{"formula": "monoclinic C18H8F6N2", "sg": "P21/c, monoclinic", "xc": "r2SCAN+rVV10 shifted to the HSE06 gap", "energy at which direct absorption first reaches 1 per micrometre [eV]": 3.06, "computed absorption onset relative to the band gap [eV]": 0.00, "energy at which direct absorption first reaches 10 per micrometre [eV]": 3.08, "direct contribution to the absorption coefficient at 589 nm [per μm]": 0.00, "theoretical maximum power conversion efficiency of a 0.5 μm thick solar cell from direct absorption [%]": 3.7}
{"formula": "triclinic Pb3P4O13", "sg": "P-1, triclinic", "xc": "r2SCAN shifted to the HSE06 gap", "energy at which direct absorption first reaches 1 per micrometre [eV]": 5.66, "computed absorption onset relative to the band gap [eV]": 0.20, "energy at which direct absorption first reaches 10 per micrometre [eV]": 6.06, "direct contribution to the absorption coefficient at 589 nm [per μm]": 0.00, "theoretical maximum power conversion efficiency of a 0.5 μm thick solar cell from direct absorption [%]": 0.0}
{"formula": "monoclinic Zn2AsPO7", "sg": "Cm, monoclinic", "xc": "r2SCAN shifted to the HSE06 gap", "energy at which direct absorption first reaches 1 per micrometre [eV]": 5.58, "computed absorption onset relative to the band gap [eV]": 0.84, "energy at which direct absorption first reaches 10 per micrometre [eV]": 6.47, "direct contribution to the absorption coefficient at 589 nm [per μm]": 0.00, "theoretical maximum power conversion efficiency of a 0.5 μm thick solar cell from direct absorption [%]": 0.0}
{"formula": "triclinic C9H12LiNO3", "sg": "P-1, triclinic", "xc": "r2SCAN+rVV10 shifted to the HSE06 gap", "energy at which direct absorption first reaches 1 per micrometre [eV]": 4.87, "computed absorption onset relative to the band gap [eV]": 0.10, "energy at which direct absorption first reaches 10 per micrometre [eV]": 5.04, "direct contribution to the absorption coefficient at 589 nm [per μm]": 0.00, "theoretical maximum power conversion efficiency of a 0.5 μm thick solar cell from direct absorption [%]": 0.0}
{"formula": "trigonal NaTb(SO4)2·H2O", "sg": "P3121, trigonal", "xc": "r2SCAN shifted to the HSE06 gap", "remark": "4f levels left out", "energy at which direct absorption first reaches 1 per micrometre [eV]": 8.45, "computed absorption onset relative to the band gap [eV]": 0.58, "energy at which direct absorption first reaches 10 per micrometre [eV]": 8.60, "direct contribution to the absorption coefficient at 589 nm [per μm]": 0.00, "theoretical maximum power conversion efficiency of a 0.5 μm thick solar cell from direct absorption [%]": 0.0}
{"formula": "Na2CuH3", "sg": "Cmce", "xc": "r2SCAN shifted to the HSE06 gap", "energy at which direct absorption first reaches 1 per micrometre [eV]": 4.13, "computed absorption onset relative to the band gap [eV]": 0.48, "energy at which direct absorption first reaches 10 per micrometre [eV]": 4.34, "direct contribution to the absorption coefficient at 589 nm [per μm]": 0.00, "theoretical maximum power conversion efficiency of a 0.5 μm thick solar cell from direct absorption [%]": 0.0}
{"formula": "KYMnS3", "sg": "Cmcm", "xc": "r2SCAN+rVV10 shifted to the HSE06 gap", "energy at which direct absorption first reaches 1 per micrometre [eV]": 3.34, "computed absorption onset relative to the band gap [eV]": 0.26, "energy at which direct absorption first reaches 10 per micrometre [eV]": 3.46, "direct contribution to the absorption coefficient at 589 nm [per μm]": 0.00, "theoretical maximum power conversion efficiency of a 0.5 μm thick solar cell from direct absorption [%]": 2.1}
{"formula": "Tl3WO3F3", "sg": "R3", "xc": "r2SCAN shifted to the HSE06 gap with spin–orbit coupling", "energy at which direct absorption first reaches 1 per micrometre [eV]": 4.42, "computed absorption onset relative to the band gap [eV]": 0.43, "energy at which direct absorption first reaches 10 per micrometre [eV]": 4.51, "direct contribution to the absorption coefficient at 589 nm [per μm]": 0.00, "theoretical maximum power conversion efficiency of a 0.5 μm thick solar cell from direct absorption [%]": 0.0}